First-principles data

DFT (PBEsol) predicts that Ag4Ge2S4TeSe [Cm] has an Ag2GeS2Se–Ag2GeS2Te mixing energy (Cmc21 endmembers as reference) of 3.159 meV atom⁻¹.